{"compound": "amorphous InGaZnO4 with 6.9 OH groups/nm²", "system": "surface Zn atom (bonded to 4 O; 2.5 Å below the adsorbate-free surface's top heavy atom) beside intact adsorbed InCl3, coverage = 0.86/nm2", "method": "r2SCAN+rVV10", "remark": "one small patch, and a learned potential made the glass; the surface is metastable, as it has a lower form; partly dissociated, with a bond stretched by over 18%; a bond of the surface opens", "minimum Zn–O bond length [Å]": 1.89, "largest bonded Zn–O distance [Å]": 2.04}